First-principles data

formula; symmetry; method; remark; E_form [eV atom⁻¹]
Ca1 O6 Sc2 Ti1; R-3; DFT (PBEsol); -; -3.36
C3 Ta1 V2; P4/nmm; HSE06 hybrid DFT; doubtful: it includes the strain energy of another functional's geometry; -0.56
Li2PdCu9; P-3m1; r2SCAN meta-GGA; -; -0.04
S6 Sn1 Ti1 Zr1; P3m1; HSE06+D3(BJ); -; -1.30